Formula & Symmetry & Case & Functional & Remark & Result \\
\hline
CuHg2GaS4 & #82 & hole-type charge carriers & HSE06 with spin–orbit coupling & - & thermoelectric power (TEP) at 600 K with doping of 1e+18 per cubic centimetre 688 μV/K; thermoelectric power (TEP) at 600 K with doping of 1e+19 per cubic centimetre 490 μV/K; thermoelectric power (TEP) at 600 K with doping of 1e+20 per cubic centimetre 295 μV/K; thermoelectric power (TEP) at 600 K with doping of 1e+21 per cubic centimetre 121 μV/K \\
IOF3 & P212121 & - & DFT (r2SCAN) & - & refractive index for light polarized along the a axis 1.754; nb 1.663; refractive index for polarisation parallel to the c-axis 1.745 \\
ordered FeSe0.5S1.5 & #6 & at 600 kelvin & DFT (r2SCAN) & - & a-axis κph within one 100 nm crystallite 8.2 W m-1 K-1; b-axis lattice thermal conductivity of a single 100 nm grain 14 W m-1 K-1; κL along c in a single 100 nm grain 7.9 W m-1 K-1 \\
La3InS6 & #18 & at 300 kelvin & DFT (r2SCAN) & - & 100 × F_cubic/F_harmonic at classical thermal displacements 18; percentage of the inverse lifetime of heat-carrying phonons due to four-phonon collisions 5; percentage contribution of tunneling to thermal conductivity 20 \\
gallium germanium telluride & #166 & - & r²SCAN+rVV10 & - & ΔHf -0.28 eV/atom \\
zinc sulphide & #156 & - & DFT (r2SCAN) & - & largest electro-optic tensor element rij 2.06 pm/V; largest product of the cubed refractive index and the Pockels coefficient 26.2 pm/V; maximum electro-optic figure of merit n³r/ε (ε along the field) 3.05 pm/V \\
barium hexaboride & #221 & hole-type charge carriers & HSE06 with spin–orbit coupling & - & thermoelectric power (TEP) at 900 K with doping of 1e+18 per cubic centimetre -27 μV/K; thermoelectric power (TEP) at 900 K with doping of 1e+19 per cubic centimetre 156 μV/K; thermoelectric power (TEP) at 900 K with doping of 1e+20 per cubic centimetre 269 μV/K; thermoelectric power (TEP) at 900 K with doping of 1e+21 per cubic centimetre 122 μV/K \\
SnGe3O8 & #71 & - & DFT (r2SCAN) & - & optical dielectric constant 4.09; ε_ionic 10.5; refractive index n 2.02; birefringence magnitude 0.086; sub-gap reflectivity R 0.115; electronic contribution to the polarizability 14.6 Å³ per formula unit \\
TlTmS2 & R-3m & electrons & r²SCAN with spin–orbit coupling & - & thermoelectric power (TEP) at 900 K with doping of 1e+18 per cubic centimetre -726 μV/K; thermoelectric power (TEP) at 900 K with doping of 1e+19 per cubic centimetre -528 μV/K; thermoelectric power (TEP) at 900 K with doping of 1e+20 per cubic centimetre -331 μV/K; thermoelectric power (TEP) at 900 K with doping of 1e+21 per cubic centimetre -147 μV/K \\
Sr6ScAl(BO3)6 & #148 & at 600 kelvin & DFT (r2SCAN) & - & phonon frequency below which 50% of the heat is carried 61 cm-1; phonon frequency below which 90% of the heat is carried 178 cm-1 \\
Sr2Ag2SbP & #187 & - & r²SCAN+rVV10 & without LO-TO splitting & highest optical phonon frequency at Γ 196 cm-1 \\
copper(I) hydride & #186 & hole-type charge carriers & HSE06 with spin–orbit coupling & - & maximum PF/τ at 300 K 18 ×10¹⁰ W/(m K² s); maximum PF/τ at 600 K 63 ×10¹⁰ W/(m K² s); maximum PF/τ at 900 K 120 ×10¹⁰ W/(m K² s) \\